DFT results

Calculations on FrReF8 (P4/nmm) with r2SCAN meta-GGA yield an average volume of francium atoms by Bader partitioning of 39.5 Å³, an average volume of rhenium atoms by Bader partitioning of 7.5 Å³ and an average volume of fluorine atoms by Bader partitioning of 14.7 Å³.
With r2SCAN+rVV10, we obtain for Ba₆Ge₂I₃Cl (No. 12) an average volume of barium atoms by Bader partitioning of 31.9 Å³, an average volume of germanium atoms by Bader partitioning of 51.9 Å³, an average volume of iodine atoms by Bader partitioning of 55.1 Å³ and an average volume of chlorine atoms by Bader partitioning of 35.9 Å³.
With r2SCAN meta-GGA, we obtain for the bismuth zinc fluoride BiZnF₅ (No. 15) an average volume of bismuth atoms by Bader partitioning of 18.0 Å³, an average volume of zinc atoms by Bader partitioning of 9.9 Å³ and an average volume of fluorine atoms by Bader partitioning of 16.8 Å³.
Calculations on the Tm-Co-Al compound Tm₂Co₂Al (No. 71) with r2SCAN meta-GGA yield an average volume of thulium atoms by Bader partitioning of 16.1 Å³, an average volume of cobalt atoms by Bader partitioning of 20.9 Å³ and an average volume of aluminum atoms by Bader partitioning of 15.0 Å³.
Calculations on chromic iodide (No. 148) with r2SCAN+U+rVV10 yield an average volume of chromium atoms by Bader partitioning of 11.6 Å³ and an average volume of iodine atoms by Bader partitioning of 41.9 Å³.
With r2SCAN meta-GGA, we obtain for the Cu-Au-Zn compound Cu₆Au₃Zn (No. 11) an average volume of copper atoms by Bader partitioning of 11.4 Å³, an average volume of gold atoms by Bader partitioning of 18.3 Å³ and an average volume of zinc atoms by Bader partitioning of 12.0 Å³.
Calculations on Na2Cu2TeO6 (C2/m) with r2SCAN+U yield an average volume of sodium atoms by Bader partitioning of 8.2 Å³, an average volume of copper atoms by Bader partitioning of 10.2 Å³, an average volume of tellurium atoms by Bader partitioning of 8.6 Å³ and an average volume of oxygen atoms by Bader partitioning of 14.7 Å³.
With r2SCAN+rVV10, we obtain for the thulium silver telluride TmAgTe₂ (No. 164) an average volume of silver atoms by Bader partitioning of 20.3 Å³, an average volume of thulium atoms by Bader partitioning of 16.2 Å³ and an average volume of tellurium atoms by Bader partitioning of 37.0 Å³.
Calculations on the strontium iron germanide SrFeGe (No. 129) with r2SCAN meta-GGA yield an average volume of strontium atoms by Bader partitioning of 21.1 Å³, an average volume of iron atoms by Bader partitioning of 15.3 Å³ and an average volume of germanium atoms by Bader partitioning of 31.8 Å³.
Calculations on the Ir-In-Sn compound IrInSn₂ (No. 63) with r2SCAN meta-GGA yield an average volume of iridium atoms by Bader partitioning of 23.6 Å³, an average volume of indium atoms by Bader partitioning of 20.1 Å³ and an average volume of tin atoms by Bader partitioning of 21.2 Å³.
With r2SCAN+rVV10, we obtain for the potassium barium neptunium sulfide KBa₃NpS₆ (No. 167) an average volume of potassium atoms by Bader partitioning of 20.6 Å³, an average volume of barium atoms by Bader partitioning of 27.4 Å³, an average volume of neptunium atoms by Bader partitioning of 17.7 Å³ and an average volume of sulfur atoms by Bader partitioning of 32.7 Å³.
Calculations on AlSe (P63/mmc) with r2SCAN+rVV10 yield an average volume of aluminum atoms by Bader partitioning of 9.5 Å³ and an average volume of selenium atoms by Bader partitioning of 37.3 Å³.
Calculations on the Ti-Mn-Ga compound TiMnGa₄ (No. 123) with r2SCAN meta-GGA yield an average volume of titanium atoms by Bader partitioning of 10.6 Å³, an average volume of manganese atoms by Bader partitioning of 13.2 Å³ and an average volume of gallium atoms by Bader partitioning of 20.0 Å³.
Calculations on AgSbSiO₅ (No. 52) with r2SCAN meta-GGA yield an average volume of silver atoms by Bader partitioning of 23.4 Å³, an average volume of antimony atoms by Bader partitioning of 8.5 Å³, an average volume of silicon atoms by Bader partitioning of 2.8 Å³ and an average volume of oxygen atoms by Bader partitioning of 14.6 Å³.
Calculations on the potassium thallium copper chloride KTlCuCl₃ (No. 63) with r2SCAN+rVV10 yield an average volume of potassium atoms by Bader partitioning of 20.8 Å³, an average volume of thallium atoms by Bader partitioning of 27.9 Å³, an average volume of copper atoms by Bader partitioning of 13.8 Å³ and an average volume of chlorine atoms by Bader partitioning of 29.5 Å³.
With r2SCAN meta-GGA, we obtain for the cerium actinium uranium nitride Ce₂Ac₃UN₆ (No. 12) an average volume of cerium atoms by Bader partitioning of 18.6 Å³, an average volume of actinium atoms by Bader partitioning of 24.0 Å³, an average volume of uranium atoms by Bader partitioning of 16.5 Å³ and an average volume of nitrogen atoms by Bader partitioning of 14.9 Å³.
With r2SCAN meta-GGA, we obtain for CaLa₄Si₃O₁₃ (No. 173) an average volume of calcium atoms by Bader partitioning of 11.8 Å³, an average volume of lanthanum atoms by Bader partitioning of 18.3 Å³, an average volume of silicon atoms by Bader partitioning of 2.8 Å³ and an average volume of oxygen atoms by Bader partitioning of 15.0 Å³.
Calculations on RbTiSn2Cl8 (P-1) with r2SCAN+U+rVV10 yield an average volume of rubidium atoms by Bader partitioning of 28.1 Å³, an average volume of titanium atoms by Bader partitioning of 9.5 Å³, an average volume of tin atoms by Bader partitioning of 24.7 Å³ and an average volume of chlorine atoms by Bader partitioning of 30.2 Å³.
With r2SCAN meta-GGA, we obtain for LaIrGeSi₂ (No. 107) an average volume of lanthanum atoms by Bader partitioning of 20.7 Å³, an average volume of iridium atoms by Bader partitioning of 24.9 Å³, an average volume of germanium atoms by Bader partitioning of 19.2 Å³ and an average volume of silicon atoms by Bader partitioning of 14.6 Å³.
Calculations on C24H32N10NiO10 (P-1) with r2SCAN+rVV10 yield an average volume of nickel atoms by Bader partitioning of 9.2 Å³, an average volume of carbon atoms by Bader partitioning of 9.2 Å³, an average volume of oxygen atoms by Bader partitioning of 17.7 Å³, an average volume of nitrogen atoms by Bader partitioning of 13.7 Å³ and an average volume of hydrogen atoms by Bader partitioning of 4.0 Å³.
Calculations on V4C2AsS (P-6m2) with r2SCAN meta-GGA yield an average volume of vanadium atoms by Bader partitioning of 8.5 Å³, an average volume of carbon atoms by Bader partitioning of 11.1 Å³, an average volume of arsenic atoms by Bader partitioning of 18.7 Å³ and an average volume of sulfur atoms by Bader partitioning of 17.0 Å³.
With r2SCAN meta-GGA, we obtain for the Ca-Mg-Ga-Al compound Ca₂MgGa₃Al₄ (No. 115) an average volume of calcium atoms by Bader partitioning of 15.0 Å³, an average volume of magnesium atoms by Bader partitioning of 7.0 Å³, an average volume of gallium atoms by Bader partitioning of 31.6 Å³ and an average volume of aluminum atoms by Bader partitioning of 18.6 Å³.
Calculations on Ni(O2)F (C2221) with r2SCAN+U yield an average volume of nickel atoms by Bader partitioning of 8.7 Å³, an average volume of oxygen atoms by Bader partitioning of 10.1 Å³ and an average volume of fluorine atoms by Bader partitioning of 10.9 Å³.
Calculations on the La-Y-Rh compound LaYRh₄ (No. 216) with r2SCAN meta-GGA yield an average volume of lanthanum atoms by Bader partitioning of 19.5 Å³, an average volume of yttrium atoms by Bader partitioning of 14.7 Å³ and an average volume of rhodium atoms by Bader partitioning of 18.7 Å³.